DFT results

TiSnO4 [Cmm2] by r²SCAN (remark: without LO-TO splitting) → highest zone-center phonon 792 cm-1
ordered Sn0.5Ge0.5PSe3 [P1] by r2SCAN+rVV10 → volume 25.9 Å³/atom
palladous bromide [Pnnm] by r2SCAN+rVV10 → magnetic moment 0.00 μB/atom
Ba2AgSb [Fm-3m] by r2SCAN+rVV10 → density 5.94 g/cm³, energy above competing phases 48 meV/atom, cohesive energy 3.47 eV/atom